Computed values

According to BLYP, TaNb3C2N2 [No. 25] ((001) in-plane biaxial strain of +1.5%, no out-of-plane cell relaxation) has an electronic density of states near the Fermi level (within about 0.2 eV) of 0.610 states/eV per atom, an energy relative to the unstrained structure of 11.29 meV/atom and an average in-plane stress (tensile positive) of 9.834 GPa.

According to AM05, CsCl-type LiAg has an electronic density of states near the Fermi level (within about 0.2 eV) of 0.295 states/eV per atom, an avg. Fermi velocity vF of 10.17 10⁵ m/s, a G_Hill of 13.33 GPa, a polycrystalline Young's modulus (Hill) of 36.54 GPa, an elastic stiffness constant C11 of 49.83 GPa and an elastic stiffness constant C12 of 45.79 GPa.

At the DFT (PBE) level, PbTi2HfO6 [No. 123] shows an electronic density of states near the Fermi level (within about 0.2 eV) of 0.295 states/eV per atom.

According to r2SCAN+rVV10, Pd2Pt2GeSi3 [No. 6] has an electronic density of states near the Fermi level (within about 0.2 eV) of 0.266 states/eV per atom.

At the SCAN level, TiNbN2 [P4/mmm] (-0.8% uniaxial strain along [001]) (remark: doubtful: the k-mesh, or the interpolation on it, may be too coarse) shows an electronic density of states near the Fermi level (within about 0.2 eV) of 0.455 states/eV per atom and an avg. Fermi velocity vF of 7.834 10⁵ m/s.

According to DFT (PBEsol), WTiSSe3 [No. 156] (-4.5% isotropic strain within the (0001) plane) has an electronic density of states near the Fermi level (within about 0.2 eV) of 0.308 states/eV per atom.

At the rev-vdW-DF2 level, a sheet of SnZrS2Te2 (biaxial strain ε∥ = +1.5%) shows an electronic density of states near the Fermi level (within about 0.2 eV) of 0.302 states/eV per atom, an energy relative to the unstrained structure of 4.104 meV/atom and an average in-plane stress σ2D (+ tensile, − compressive) of 0.938 N/m.

According to DFT (PBEsol), Fe5Ni [No. 65] (+1% axial strain in the [100] direction) has an electronic density of states near the Fermi level (within about 0.2 eV) of 1.049 states/eV per atom, a spin polarisation near the Fermi level of 13.89 %, a largest atomic spin magnetic moment of 2.341 Bohr magnetons, an energy relative to the unstrained structure of 0.439 meV/atom and an axial stress under uniaxial loading (tensile positive) of 1.069 GPa.

According to DFT (PBEsol), PtNi3 [Pmmm] (+2.4% uniaxial strain along [010]) has an electronic density of states near the Fermi level (within about 0.2 eV) of 1.571 states/eV per atom, a spin polarisation near the Fermi level of -71.94 %, a largest atomic spin magnetic moment of 0.728 Bohr magnetons, an energy relative to the unstrained structure of 3.171 meV/atom and an axial stress under uniaxial loading (tensile positive) of 4.002 GPa.

At the DFT (PBE) level, CoAu2Cu3 [No. 10] ((001) in-plane biaxial strain of +1%, no out-of-plane cell relaxation) shows an electronic density of states near the Fermi level (within about 0.2 eV) of 0.621 states/eV per atom, a spin polarisation near the Fermi level of -53.16 %, a largest atomic spin magnetic moment of 1.675 Bohr magnetons and an average in-plane stress (tensile positive) of 3.224 GPa.

According to SCAN, WGeC2 [No. 156] has an electronic density of states near the Fermi level (within about 0.2 eV) of 0.225 states/eV per atom and an avg. Fermi velocity vF of 5.488 10⁵ m/s.

At the DFT (PBE) level, TaTi2VSi4 [Pmmm] (-3.6% biaxial strain in the (001) plane, other dimensions held) shows an electronic density of states near the Fermi level (within about 0.2 eV) of 0.522 states/eV per atom, an energy relative to the unstrained structure of 38.76 meV/atom and an average in-plane stress (tensile positive) of -12.76 GPa.

According to RPBE, Mg2PbSbBr3 [P4/mmm] (at 0.5 GPa) has an electronic density of states near the Fermi level (within about 0.2 eV) of 0.123 states/eV per atom.

At the DFT (PBEsol) level, ordered Hf0.5Zr0.5N [No. 187] (-3% isotropic strain within the (0001) plane) shows an electronic density of states near the Fermi level (within about 0.2 eV) of 0.285 states/eV per atom, an energy relative to the unstrained structure of 41.91 meV/atom and an average in-plane stress (tensile positive) of -19.67 GPa.

According to DFT (r2SCAN), ordered Sn0.375Si0.125Ge0.5 [No. 146] (+1% isotropic strain within the (0001) plane) has an electronic density of states near the Fermi level (within about 0.2 eV) of 0.288 states/eV per atom, an energy relative to the unstrained structure of 1.370 meV/atom and an average in-plane stress (tensile positive) of 0.971 GPa.

According to revTPSS, NbMoN2 [No. 156] (under +1.5% shear between [1-100] and [0001]) has an electronic density of states near the Fermi level (within about 0.2 eV) of 0.322 states/eV per atom.

According to SCAN, Pb2SiC [No. 25] has an electronic density of states near the Fermi level (within about 0.2 eV) of 0.321 states/eV per atom and an avg. Fermi velocity vF of 8.810 10⁵ m/s.

At the DFT (PBEsol) level, Nb2Ta3 [I4/mmm] (on the lattice of Nb2W3) shows an electronic density of states near the Fermi level (within about 0.2 eV) of 1.273 states/eV per atom.

At the DFT-LDA level, KLaRu2O6 [P4/mmm] shows an electronic density of states near the Fermi level (within about 0.2 eV) of 0.741 states/eV per atom and a largest atomic spin magnetic moment of 0.000 Bohr magnetons.

At the DFT (PBE) level, Ti4ZnSnN2 [No. 187] (+0.5% isotropic strain within the (0001) plane) shows an electronic density of states near the Fermi level (within about 0.2 eV) of 0.559 states/eV per atom.

At the PBE+D3(BJ) level, Si4CGe3 [Amm2] (+1.6% uniaxial strain along [010], other dimensions held) (remark: doubtful) shows an electronic density of states near the Fermi level (within about 0.2 eV) of 0.108 states/eV per atom.

At the DFT (PBE) level, Mn4Sn2CN [No. 164] shows an electronic density of states near the Fermi level (within about 0.2 eV) of 0.771 states/eV per atom, a spin polarisation near the Fermi level of -58.12 % and a largest atomic spin magnetic moment of 1.993 Bohr magnetons.

According to DFT (PBEsol), Mo3Ir [No. 223] (+1.2% isotropic strain within the (001) plane) has an electronic density of states near the Fermi level (within about 0.2 eV) of 1.199 states/eV per atom, an energy relative to the unstrained structure of 8.027 meV/atom and an average in-plane stress (tensile positive) of 6.875 GPa.

According to PBE+D3(BJ), BaCuSnO4 [I4mm] (at 2.5 GPa) (remark: doubtful) has an electronic density of states near the Fermi level (within about 0.2 eV) of 0.139 states/eV per atom.